crystal, case, functional, remark, "P_min (q = 0), lowest principal value of the elastic dipole tensor Pij (P > 0 for expansion) [eV]", middle principal value of the elastic dipole tensor Pij at q = 0 (positive = expands the crystal) [eV], "elastic dipole tensor, max. principal value (q = 0, > 0 for expansion) [eV]"
baddeleyite-type hafnium dioxide, "Sc(Hf)-Cu(i) complex, lowest-energy configuration for each charge state", HSE, not checked against measurements, 3.0, 5.4, 10.8